First-principles data

compound  symmetry  method  site-resolved magnetic moment (Hg) [Bohr magnetons]  site-resolved magnetic moment (F) [Bohr magnetons]
HgCaF<sub>6</sub>  R-3, No. 148  r2SCAN meta-GGA  0.60  0.23